Calculated properties

Within r²SCAN+rVV10, tetragonal AgHg2GaSe4 (I-42m, no. 121) is found to have a density of 6.96 g/cm³.

Within r2SCAN meta-GGA, tetragonal YIrGa6 (P4/mmm, no. 123) is found to have an absorption of a small sphere in water (400 to 700 nm) of 14 μm²/μm³ and an absorption of a small sphere in water (700 to 1350 nm) of 5.4 μm²/μm³.

rhombohedral La7AsBr12 (R-3, no. 148) was studied in r²SCAN+rVV10, where its electrons per atom (filled shells, As 4p) equals 3.4, its band centre from the Fermi level (filled shells, As 4p) equals -2.92 eV, its electrons per atom (filled shells, Br 4p) equals 5.3 and its band centre from the Fermi level (filled shells, Br 4p) equals -5.08 eV.

tetragonal HfNbMnFe (P4mm, no. 99) was studied in r2SCAN meta-GGA, where its computed band gap with spin-orbit coupling equals 0.00 eV.

Within r2SCAN meta-GGA, tetragonal Y2Pd4ZnGa3 (P-4m2, no. 115) is found to have an electrons per atom (filled shells, Y 4d) of 1.9, a band centre from the Fermi level (filled shells, Y 4d) of -2.50 eV, an electrons per atom (filled shells, Pd 4d) of 9.3, a band centre from the Fermi level (filled shells, Pd 4d) of -3.62 eV, an electrons per atom (filled shells, Zn 3d) of 10 and a band centre from the Fermi level (filled shells, Zn 3d) of -7.39 eV.

Within r²SCAN+rVV10, monoclinic AlI2Cl (Cm, no. 8) is found to have a quadrupole coupling size (Cl) of 25.6 MHz and a highest NQR line (Cl) of 12.8 MHz.

triclinic Cr(SO4)2 (P1, no. 1) was studied in r²SCAN+U, where its electron effective mass equals 12.00 electron masses.

Within r2SCAN meta-GGA, orthorhombic Tl2IBr3 (Ibam, no. 72) is found to have a r2SCAN gap without the coupling of 1.92 eV.

monoclinic ZrTi2Pd8 (C2/m, no. 12) was studied in r2SCAN meta-GGA, where its plasma frequency equals 2.85 eV, its rms Fermi velocity equals 2.90 ×10⁵ m/s, its resistivity times mean free path equals 19.5 ×10⁻¹⁶ Ω m², its lowest plasma frequency equals 2.62 eV, its highest plasma frequency equals 2.98 eV and its resistivity times mean free path along best axis equals 17.1 ×10⁻¹⁶ Ω m².

Within r2SCAN meta-GGA, Y4CAsSe2 (P2/m) is found to have a states at the Fermi level of 0.24 per eV per atom.

Within HSE06 hybrid DFT, monoclinic RbCr5S8 (C2/m, no. 12) is found to have a computed band gap of 2.04 eV.

post-perovskite MgGeO3 was studied in r2SCAN meta-GGA, where its elastic constant (C11) equals 509 GPa, its elastic constant (C12) equals 48.6 GPa, its elastic constant (C13) equals 66.3 GPa, its elastic constant (C22) equals 360 GPa, its elastic constant (C23) equals 103 GPa and its elastic constant (C33) equals 407 GPa.

Within r²SCAN+rVV10, monoclinic NaTlCdTe2 (C2/m, no. 12) is found to have a mean Bader basin volume (Na) of 10.7 Å³, a mean Bader basin volume (Tl) of 33.1 Å³, a mean Bader basin volume (Cd) of 24.3 Å³ and a mean Bader basin volume (Te) of 47.9 Å³.

Within r²SCAN+U, rhombohedral SrLaFe2O6 (R32, no. 155) is found to have a mean Bader basin volume (Sr) of 15.1 Å³, a mean Bader basin volume (La) of 17.5 Å³, a mean Bader basin volume (Fe) of 6.9 Å³ and a mean Bader basin volume (O) of 11.9 Å³.

Within r²SCAN+U, rhombohedral CdMn2SnO6 (R3, no. 146) is found to have an electron effective mass of 1.50 electron masses.

tetragonal La2Mg2Ru (I4/mmm, no. 139) was studied in r2SCAN meta-GGA, where its volume equals 26.4 Å³ per atom.